Within PBEsol on HSE06 geometries, Co on Ti's site in tetragonal SrTiO3 [I4/mcm] (charge -1, spin 2, about C1 symmetry, nucleus: Co with 6 O at 1.85 to 2.03 Å, part of the defect and with the most spin) (remark: not checked against measurements; the ground state is unsure; some of the distortion may be the host's own) is found to have a quadrupolar coupling constant CQ of ⁵⁹Co of 136 MHz.